Task: estimate the PBEsol result for a film with its surfaces parallel to the (100) planes of Hf$_{2}$Te (≈8-Å-thick layer).
Answer: lattice constant a 3.686 Å, lattice constant b 10.01 Å, mean distance to the nearest neighbour 2.897 Å and height between the outermost atoms 5.214 Å

Task: estimate the r2SCAN result for Sb$_\text{Si}$ in SrPt$_{3}$Si$_{2}$ (P6/mmm) (5.56% Sb-doped).
Answer: lattice constant a 5.798 Å, lattice constant c 3.711 Å, mean distance from the doped site to its 6 nearest neighbours 2.722 Å and change in volume per atom 2.719 %